crystal & symmetry & theory & Si–O nearest-neighbor distance [Å] & Sn–O nearest-neighbor distance [Å] & K–O nearest-neighbor distance [Å] \\
\hline
K2Sn2Si2O7 & P-3m1 & r²SCAN & 1.63 & 2.08 & 2.88 \\